First-principles data

hexagonal Mg$_2$O$_8$Ti$_3$ [P6$_3$mc, No. 186]
functional: GW (G0W0 from r²SCAN)
calculated band gap E$_g$: 4.88 eV

ZnHCl [P21/c]
functional: r²SCAN with spin–orbit coupling
valence-band spin-splitting energy: 0.00 meV
linear-in-k valence-band spin-splitting parameter: 0.00 eV Å
spin-splitting energy ΔE (CB): 0.00 meV
coefficient α of the linear-in-k spin splitting in the conduction band: 0.00 eV Å

tetragonal CaHfIr$_2$ [P4/mmm, No. 123]
functional: r2SCAN
interband part of Im ε(ω) at a photon energy of 0.5 eV: 44
interband part of Im ε(ω) at a photon energy of 0.75 eV: 44
interband part of Im ε(ω) at a photon energy of 1 eV: 47
interband part of Im ε(ω) at a photon energy of 1.25 eV: 32
interband part of Im ε(ω) at a photon energy of 1.5 eV: 18
interband part of Im ε(ω) at a photon energy of 2 eV: 12

TlInGa2Cl8 [P-3]
functional: r²SCAN+rVV10
m$_n$* parallel to the (001) plane: 1.7 m₀
c-axis electron effective mass: 0.97 m₀

P-Cu$_2$MoS$_4$
functional: r²SCAN+rVV10
m$_n$* parallel to the (001) plane: 1.6 m₀
c-axis electron effective mass: 0.86 m₀

monoclinic Pd$_4$Pt$_3$V$_2$ [C2/m, No. 12]
functional: r2SCAN
V 3d projected DOS at the Fermi level (states/eV per V atom): 1.45
Pd 4d projected DOS at the Fermi level (states/eV per Pd atom): 0.43
Pt 5d projected DOS at the Fermi level (states/eV per Pt atom): 0.64

orthorhombic BFe$_2$W [Cmcm, No. 63]
functional: r2SCAN
mean Bader basin volume V$_{Bader}$ of W: 14.0 Å³
mean Bader basin volume V$_{Bader}$ of Fe: 10.0 Å³
mean Bader basin volume V$_{Bader}$ of B: 8.5 Å³

tetragonal Fe$_7$Mn [I4/mmm, No. 139]
functional: r2SCAN
stiffness coefficient c$_{11}$: 275 GPa
stiffness coefficient c$_{12}$: 57.4 GPa
stiffness coefficient c$_{13}$: 137 GPa
stiffness coefficient c$_{33}$: 212 GPa
stiffness coefficient c$_{44}$: 111 GPa
stiffness coefficient c$_{66}$: 39.6 GPa

cubic Co$_6$GaY$_{12}$ [Im-3, No. 204]
functional: r2SCAN
4d-projected electron count per Y site in the occupied bands: 2.1
centre of gravity of the occupied Y 4d states with respect to the Fermi energy: -1.44 eV
3d-projected electron count per Co site in the occupied bands: 7.9
centre of gravity of the occupied Co 3d states with respect to the Fermi energy: -1.79 eV
4s-projected electron count per Ga site in the occupied bands: 1.3
centre of gravity of the occupied Ga 4s states with respect to the Fermi energy: -5.82 eV

monoclinic Na$_2$O$_4$RhTl [P2/m, No. 10]
functional: r2SCAN
6s-projected electron count per Tl site in the occupied bands: 0.9
normalized first moment of the occupied Tl 6s projected density of states about the VBM: -6.04 eV
6p-projected electron count per Tl site in the occupied bands: 0.7
normalized first moment of the occupied Tl 6p projected density of states about the VBM: -4.39 eV
4d-projected electron count per Rh site in the occupied bands: 7.3
normalized first moment of the occupied Rh 4d projected density of states about the VBM: -2.21 eV

orthorhombic O$_7$Sn$_2$Sr$_3$ [Cmcm, No. 63]
functional: GW (G0W0 from r²SCAN)
calculated E$_g$ (direct): 4.86 eV
Z(VBM): 0.77
Z$_{CBM}$: 0.83
calculated SOC-corrected band gap: 4.70 eV
calculated minimum direct band gap with spin-orbit coupling: 4.86 eV

monoclinic MnNaO$_6$WY [P2$_1$, No. 4]
functional: r²SCAN+U
electric field gradient V$_{zz}$ at Mn: 1.00 ×10²¹ V/m²
EFG asymmetry parameter η at the Mn site: 0.79
size of the Mn NMR quadrupolar coupling C$_Q$: 7.95 MHz
position of the highest-frequency peak in the manganese NQR spectrum: 2.18 MHz
electric field gradient V$_{zz}$ at W: 6.65 ×10²¹ V/m²
EFG asymmetry parameter η at the W site: 0.96

orthorhombic CaNiS$_3$U [Cmcm, No. 63]
functional: r²SCAN shifted to the HSE06 gap
n(0): 3.19
high-frequency dielectric constant ε$_∞$: 10.2
RI at 589 nm: 3.10
static electronic birefringence: 0.485
birefringence at 589 nm: 0.592
threshold energy for direct absorption of 1 per micrometer: 1.15 eV

hexagonal Cu$_2$HfZn$_3$ [P6$_3$/mmc, No. 194]
functional: r2SCAN
CIE L*: 82
CIELAB a* (+ red, − green): -2
CIELAB b*: 17
CIELAB chroma C*: 17

monoclinic CuIr$_2$Rh$_6$ [C2/m, No. 12]
functional: r2SCAN
average Rh Bader charge: 0.01 e
average Ir Bader charge: -0.18 e
average Cu Bader charge: 0.28 e

Ca3Fe2Ge4 [C2/m]
functional: r2SCAN
calculated band gap E$_g$: 0.00 eV

orthorhombic N$_2$NiO$_6$ [Pmn2$_1$, No. 31]
functional: r²SCAN+U shifted to the HSE06 gap
n(0): 1.65
high-frequency dielectric constant ε$_∞$: 2.74
RI at 589 nm: 1.68
static electronic birefringence: 0.088
birefringence at 589 nm: 0.091
Abbe no.: 32

inverse Heusler AlCuFe$_2$
functional: r2SCAN
mean Bader basin volume V$_{Bader}$ of Fe: 13.5 Å³
mean Bader basin volume V$_{Bader}$ of Cu: 14.7 Å³
mean Bader basin volume V$_{Bader}$ of Al: 7.1 Å³

hexagonal BiNTi$_2$ [P6$_3$/mmc, No. 194]
functional: r2SCAN
average Ti Bader charge: 1.39 e
average Bi Bader charge: -0.83 e
average N Bader charge: -1.95 e

orthorhombic CsCuNa$_2$O$_2$ [Pnnm, No. 58]
functional: HSE06
calculated E$_g$ (direct): 3.42 eV
calculated SOC-corrected band gap: 3.30 eV

rhombohedral C$_2$MoSc [R-3m, No. 166]
functional: r2SCAN
shear modulus: 184 GPa
Young's modulus: 445 GPa
Poisson's ratio: 0.21
density ρ: 6.17 g/cm^3
bulk modulus: 257 GPa
universal elastic anisotropy index: 0.15

HoNiGa4 [Cmcm, no. 63]
functional: r2SCAN
DOS at E$_F$: 0.29 per eV per atom

MgMo3S4 [P-1]
functional: r2SCAN
slope of E$_g$ versus pressure: -11.5 meV/GPa
calculated volumetric deformation potential of the energy gap: 1.05 eV
calculated a$_V$ (lowest direct gap): 0.26 eV
bulk modulus: 91.5 GPa

Nb2RhGa3 [P63/mmc]
functional: r2SCAN
DOS at E$_F$: 0.47 per eV per atom